DFT results

| crystal | symmetry | system | theory | remark | result |
|---|---|---|---|---|---|
| SrFeO4 | I4_1/a, #88 | temperature: 300 | DFT-HSE06 | without scattering by spins | BTE-calculated κ_latt in the direction of easiest heat flow at 300 K (DFT-HSE06) 2.00 W/mK; direction-averaged LTC in the isotopically pure limit at 300 K (phonon BTE at the HSE06 level) 1.73 W/mK; lattice thermal conductivity κ_a at 300 K (Boltzmann transport, HSE06 hybrid functional) 2.00 W/mK; lattice contribution to the thermal conductivity along b at 300 K (Boltzmann transport, HSE06 hybrid functional) 2.00 W/mK; BTE-predicted c-direction phonon thermal conductivity κ_ph at 300 K in HSE06 1.18 W/mK |
| Zn2ScSbO6 | R3, #146 | temperature: 300 | DFT-HSE06 | - | BTE-calculated κ_latt in the direction of easiest heat flow at 300 K (DFT-HSE06) 4.76 W/mK; direction-averaged LTC in the isotopically pure limit at 300 K (phonon BTE at the HSE06 level) 4.72 W/mK; proportion of heat-carrying phonon scattering due to 4-phonon interactions at 300 K (Peierls-Boltzmann equation, HSE06 hybrid functional) 14.3 %; cutoff MFP giving half of the total lattice thermal conductivity at 300 K by the BTE with the HSE06 hybrid functional 44.1 nm; lattice thermal conductivity κ_a at 300 K (Boltzmann transport, HSE06 hybrid functional) 4.76 W/mK; lattice contribution to the thermal conductivity along b at 300 K (Boltzmann transport, HSE06 hybrid functional) 4.76 W/mK |
| tetradymite (Bi2Te2S) | - | temperature: 300 | HSE06+D3 | k-mesh untested | BTE-calculated κ_latt in the direction of easiest heat flow at 300 K (DFT-HSE06) 3.15 W/mK; direction-averaged LTC in the isotopically pure limit at 300 K (phonon BTE at the HSE06 level) 2.61 W/mK; lattice thermal conductivity κ_a at 300 K (Boltzmann transport, HSE06 hybrid functional) 3.15 W/mK; lattice contribution to the thermal conductivity along b at 300 K (Boltzmann transport, HSE06 hybrid functional) 3.15 W/mK; BTE-predicted c-direction phonon thermal conductivity κ_ph at 300 K in HSE06 1.47 W/mK |
| YAlGeO5 | Pbam | temperature: 300 | DFT-HSE06 | - | BTE-calculated κ_latt in the direction of easiest heat flow at 300 K (DFT-HSE06) 11.33 W/mK; direction-averaged LTC in the isotopically pure limit at 300 K (phonon BTE at the HSE06 level) 10.17 W/mK; proportion of heat-carrying phonon scattering due to 4-phonon interactions at 300 K (Peierls-Boltzmann equation, HSE06 hybrid functional) 3.0 %; cutoff MFP giving half of the total lattice thermal conductivity at 300 K by the BTE with the HSE06 hybrid functional 59.2 nm; lattice thermal conductivity κ_a at 300 K (Boltzmann transport, HSE06 hybrid functional) 8.38 W/mK; lattice contribution to the thermal conductivity along b at 300 K (Boltzmann transport, HSE06 hybrid functional) 10.48 W/mK |